Computed values

Crystal  Space group  System  Theory  Remark  Result
two H sitting in one O vacancy of amorphous Ga-Zn oxide having Ga:Zn = 1:2  -  Fermi level at the CB minimum, reservoirs ½O₂ and ½H₂  DFT-HSE06  a learned potential made the glass; not checked against measurements  root-mean-square deviation of the formation energy from its site average, charge +2 0.62 eV; root-mean-square deviation of the formation energy from its site average, charge 0 0.39 eV
zinc-blende InAs  F-43m  S on As's site, with the pure elements as reservoirs  rev-vdW-DF2 with HSE06 band edges  not checked against measurements  formation energy (EF = Eg/2) -0.94 eV; most stable charge state with the Fermi level at midgap 1 e
α-cristobalite SiO₂(101) surface with 4.9 single silanol groups per nm²  -  surface O atom (bonded to H and Si, and to Hf of the adsorbate; level with the adsorbate-free surface's top heavy atom) beside intact adsorbed Hf(OiPr)4, areal coverage of 0.61 per square nanometer  r2SCAN on r2SCAN+rVV10 geometries  at best metastable, as a reacted form is lower  ground-state Bader charge of O -1.50 e; O Bader charge (core-hole state, incl. hole charge) -1.05 e
H interstitial (H_i) near the interface, m-HfO₂(001) on a-SiO₂  -  5.6 Å into the monoclinic HfO2 from interface 2, bonded to 1 O at charge +1, bonded to 3 Hf at charge -1, Fermi level at the VBM of monoclinic HfO2, against H2 molecules  HISS  one site in one model; its depth differs with its charge; not checked against measurements  E^f (q = -1) 5.93 eV
yttrium-doped wurtzite AlN (16.7% of cation sites)  -  (0001) layer biaxially strained by -2%, one Al₄₀Y₈N₄₈ quasirandom cell, no configurational averaging  DFT (LDA)  the same calculation in r2SCAN+rVV10 missed its lab check  basal-plane high-frequency permittivity ε∞,11, 3 ∥ c 5.07; electronic contribution-only relative permittivity ε∞,33, 3 ∥ c 5.24
dissociation of adsorbed BHOC(CH₃)(CHC(CH₃)(O)) into adsorbed BOC(CH₃)(CHC(CH₃)(O)) and an adsorbed H atom on the (111) surface of Cu  -  -  rev-vdW-DF2  this method missed its lab check  intrinsic activation energy of the surface step, from the adsorbed reactant 0.38 eV
hydroxylated (-111) surface of monoclinic HfO₂ with 2.3 terminal OH/nm² and 2.3 bridging OH/nm²  -  band of the Si-C stretch of CH3 bonded to Si (mixed with the rock of CH3 bonded to Si; 2 modes per cell) at the reacting site after the step O-H* + SiMe2(NMe2)2 → O-SiMe2(NMe2)* + HNMe2, 1.3 nm² supercell  DFT-PBEsol  not checked against measurements; the product may have lower forms  IIR per cell (E ⊥ surface) 5.8 km/mol
gaseous GeH2(OMe2)  -  name: (dimethyl ether)dihydridogermanium  ωB97X-D3(BJ)  -  ZPE correction 2.624 eV
ClF₃ adsorbed at the a-Si₃N₄ surface with 4.3 nm⁻² NH₂ and 4.3 nm⁻² NH  -  coverage 0.86 per nm², reacted: split into FCl (unbound) and 2 × F (on Si), 2 Cl-F bonds opened  ωB97M-V//r2SCAN+rVV10  not checked against measurements; one small patch, and a learned potential made the glass; the surface is metastable, as it has a lower form; other products may be lower  reactive chemisorption energy, gas-phase reference (negative = exothermic) -3.84 eV
perovskite phase of NdAlO₃  -  unstressed R-3c cell, pseudocubic setting a ≤ b ≤ c, monodomain, constant strain, 0 K  DFT (LDA)  not checked against measurements; functionals give different space groups  large-signal permittivity along c over ±1 MV/cm 22.6; field-induced polarization at 1 MV/cm along the c axis 1.92 μC/cm2; energy storage density at 1 MV/cm along c 0.96 J/cm³
bare amorphous InGaZnO4  -  N atom (bonded to 2 C and Sn) of intact adsorbed Sn(NMe2)4, coverage 0.86 per nm²  HSE06 ΔSCF on r2SCAN+rVV10 geometries  not checked against measurements; one small patch, and a learned potential made the glass  shift in N 1s binding energy from that of N bonded to 2 C and Sn in tetrakis(dimethylamido)tin(IV) vapour 0.29 eV
Au₂Be  I4/mmm  -  DFT-PBEsol  not checked against measurements  λ 0.412; electron–phonon transport coupling parameter λtr for current along a 0.439; λtr along the c axis 0.445; ω_log 12.1 meV
an adlayer of CHC on Si-terminated tetragonal WSi2(112)  -  1.24 nm² cell  optB88-vdW//rev-vdW-DF2  not checked against measurements; the surface itself rearranges; a forced packing, past saturation  average formation energy per adsorbed species at 13.7 per square nanometre, relative to CH₄ and H₂ in the gas phase 3.79 eV; average formation energy per adsorbed species at 14.5 per square nanometre, relative to CH₄ and H₂ in the gas phase 4.02 eV
the first intermediate in the aqueous cleavage of the Si-N bond of Si(OSiH3)3-NHSiH3 (a cluster model of silicon oxynitride) by HF2⁻  -  3 further explicit waters, etchant at 1 mol/L, associative path; at this point: adduct  B3LYP-D4/C-PCM  -  Si–N_LG distance (LG: leaving group) 1.749 Å; Si-F bond length (entering group) 1.764 Å; angle between the newly bound group and the leaving group at the reaction center 89 deg
gaseous GeHCl  -  name: chlorogermylene  r2SCAN-D4//ωB97X-D3(BJ)  not checked against measurements  adiabatic ionization energy 9.24 eV; VEA 1.26 eV; EA_ad 1.43 eV; vertical photodetachment energy of the anion 1.55 eV
α-AlF3(01-12) at its fivefold site  -  reaction Al* + 3 F* + 2 HNMe2(g) → Al vacancy + AlF(NMe2)2(g) + 2 HF(g) at a top Al atom (originally bonded to 5 F), 1.92 nm² cell  HSE06-D3(BJ)//r2SCAN+rVV10  r2SCAN+rVV10 missed its lab check on which materials etch  overall reaction energy per removed atom 7.11 eV
SrTiO₃ with an amorphous structure  -  reaction Sr-O + H2O → Sr-OH + H-O of one molecule with one Sr-O bond, for one 2.76 Å bond chosen for a low-energy transition state, attacked Sr bonded to 7 O, leaving O bonded to 2 Ti and 2 Sr at 93°, 95° and 135° to that bond  r2SCAN+rVV10  a learned potential made the glass  calculated gamma-point energy gap of the simulation cell before exposure to the molecule 3.48 eV; calculated Γ-point electronic gap of the cell in the initial state (molecule in place, not yet reacted) 3.45 eV
In-Ga-Zn oxide (amorphous, 2:1:1 metal atomic ratio)  -  O atom (bonded to 2 In and 2 Zn; 2.37 Å from the defect) at an O vacancy (charge +2; the missing O was bonded to 2 In and 1 Zn; nearest metals In at 2.2 Å, Zn at 2.4 Å, In at 2.4 Å, In at 3.1 Å and Zn at 3.2 Å)  DFT-r2SCAN  not checked against measurements; a learned potential made the glass; without the cell's charged background, about 0.2 eV higher per unit of positive charge; with the core hole its sign may differ  initial-state ΔBE(O 1s) vs. the O mean in the defect-free film 0.42 eV; O 1s BE shift (initial state only, same atom, defective minus pristine) 0.24 eV
theta-aluminium oxide  C2/m  diffusion of oxygen-site chlorine via oxygen vacancies, path: the lowest for long-range travel along one line, charge +3  DFT-r2SCAN  not checked against measurements  activation energy for migration 2.37 eV; ΔVm (> 0 if the migration barrier rises under compression) 1.0 Å^3; ∂Em/∂ε_biax in the (001) plane, tensile strain positive 8 meV/%; slope of the hopping barrier versus tensile strain for uniaxial loading along [100] 162 meV/%
epsilon-NiIn  P6/mmm  after r2SCAN structural relaxation  HSE06 + Boltzmann transport with a constant mean free path  not checked against measurements  Δρ⊥/ρ0 (orbital, averaged over three axes, Bλ = 100 T·nm) 0.84 %; Δρ⊥/ρ0 (orbital, averaged over three axes, Bλ = 1000 T·nm) 22 %; longitudinal orbital magnetoresistance Δρ/ρ at Bℓ = 100 T nm, averaged over three axes 0.42 %; longitudinal orbital magnetoresistance Δρ/ρ at Bℓ = 1000 T nm, averaged over three axes 11 %
splitting of chemisorbed SiI₄ into adsorbed SiI₃ and an iodine adatom on Si-terminated CoSi₂(111)  -  -  harmonic transition-state theory on r2SCAN+rVV10//rev-vdW-DF2  the same calculation in rev-vdW-DF2 missed its lab check on barriers  log10 k_fwd (s⁻¹) at 200 °C 10.4; log10 k_fwd (s⁻¹) at 300 °C 10.8; log10 k_fwd (s⁻¹) at 400 °C 11.1; log10 of the site-normalized backward rate constant in s⁻¹ at unit coverages, 300 °C -5.0; log10 γ at 300 °C, γ = reaction probability per gas-surface collision -0.6
C-doped GaAs (F-43m, 8.1×10²⁰ cm⁻³, 3.7% of As sites substituted)  -  neutral dopants arranged periodically, fixed undoped r2SCAN cell, without spin-orbit interaction  DFT-r2SCAN  not checked against measurements  EV(doped) − EV(undoped) with the host cores aligned 0.029 eV; unfolded weight at the valence band edge Ev 98 %; VBM weight on C 1.9 %; CBM shift upon doping, with host-core alignment -0.202 eV; spectral weight retained by the conduction band edge 79 %; percentage contribution of carbon to the conduction band minimum (CBM) 5.7 %
amorphous InZnO_x (In/Zn = 1/3)  -  Zn atom (bonded to 4 O; 3.82 Å from the defect) at interstitial H (charge +1; as a hydroxyl; nearest metals Zn at 2.4 Å, Zn at 2.4 Å, Zn at 2.4 Å, In at 2.5 Å and In at 2.7 Å)  LAK on r2SCAN geometries  such values missed their lab check; a learned potential made the glass; the sign means little, as η is near 1  ⁶⁷Zn quadrupolar coupling constant C_Q 16.5 MHz
hexagonal lanthanum(III) oxide  -  hydrogen–hydrogen complex (Hᵢ–Hᵢ), -1 charge state, S = 1/2, symmetry close to C2  DD-PBE0 on HSE06 geometries  this charge is never the stable one  summed spin population Σρ(H) 0.65 electrons; summed spin population Σρ(La) 0.00 electrons; summed spin population Σρ(O) 0.35 electrons
heavily Al-doped 4H-SiC (P6_3mc) with 2.78% substitution on the Si sublattice (1.3×10²¹ cm⁻³)  -  dopants: neutral and periodic, site: hexagonal, neighbors: 4 C, lattice: undoped r2SCAN, site symmetry: 3m, SOC: off  DFT-r2SCAN  the same calculation in HSE06 missed its lab check; another form is close in energy, and other methods may prefer it  calculated energy gap change due to doping, between the band edges of host character -0.036 eV
4H-SiC  P63mc  Cr on Si's site, in its lowest form at each charge  DFT-HSE06  a charge isn't stable at this strain; not checked against measurements  strain-induced shift in formation energy under +2% in-plane biaxial strain on (001), q = +1, EF = E_VBM 11 meV; formation energy at +1% strain under [100] uniaxial stress relative to the unstrained crystal, charge state +1, energetically most favourable orientation, Fermi level at the valence band maximum 16 meV
Co (0001), bare  -  reaction MoCl5 → MoCl5* (between the inhibitors) at a full inhibitor layer of acetic acid (bound by AcOH → C2H3O2* + ½ H2; 6.8 per nm²), less one molecule per cell,, 1.47 nm² surface unit cell  optB88-vdW//r2SCAN+rVV10  not checked against measurements; the inhibitors move aside, over an unknown barrier; the top may be a constrained point on the way into the layer  transition-state energy relative to the separated reactants -1.54 eV
the second intermediate in the aqueous cleavage of the Si-Si bond of Si(OH)3-SiH3 (a cluster model of silicon) by F⁻  -  6 further explicit waters, etchant at 1 mol/L, associative path; at this point: with the bond broken and a new group on the center  B3LYP-D4/C-PCM  -  interatomic distance r(Si-Si) for the bond to the departing group 4.249 Å; Si-F bond length (entering group) 1.616 Å; angle between the newly bound group and the leaving group at the reaction center 95 deg
Ti substituting for Al at the Σ5 (310)[001] symmetric tilt grain boundary in CsCl-type RuAl  -  3.55 solute atoms per nm²  PBEsol + Landauer transport  the same calculation in r2SCAN missed its lab check on pure metals' clean boundaries; the solute hardly binds there; the solute's site lies off the boundary plane; may not be converged  additional specific resistance due to the solute 0.11 fΩ m²; RA product 2.36 fΩ m²; average reflection probability R 75.6 %; area-normalised Landauer conductance, G/A 0.3204 ×10¹⁵ S/m²
Ru (0001), bare  -  reaction HfCp(NMe2)3 → Hf(C5H5)(NMe2)2* + NMe2* (HfCp(NMe2)3 = (cyclopentadienyl)tris(dimethylamido)hafnium) at a full inhibitor layer of pyridine (bound by pyridine → pyridine*; 2.5 per nm²), 1.57 nm² slab cell, gas phase at 10 Pa  transition-state theory on r2SCAN+rVV10  not checked against measurements; the inhibitors move aside, over an unknown barrier; the product can fall back, so it assumes a further step that takes 1 s; with estimated vibrations  log10 of the net rate per site in s⁻¹ at 150 °C, for this reaction in the absence of competing ones -17.4; log10 of the net rate per site in s⁻¹ at 250 °C, for this reaction in the absence of competing ones -18.0; log10 of the net rate per site in s⁻¹ at 350 °C, for this reaction in the absence of competing ones -18.4
gaseous Al(EtCp)Me2  -  name: (ethylcyclopentadienyl)dimethylaluminium  ωB97X-D3(BJ)  -  ZPE correction 5.799 eV
SiH₄ on GaN(0001) terminated by a 3:1 mix of OH and H₂O on the top Ga atoms  -  0.95 intact molecules per nm²  r2SCAN+rVV10  not checked against measurements; the slab has an unscreened polarization field; the surface is metastable, as it has a lower form; at best metastable, as a reacted form is lower in r2SCAN+rVV10  adsorption energy, defined as E(adsorbate/surface) − E(surface) − E(free adsorbate) -0.21 eV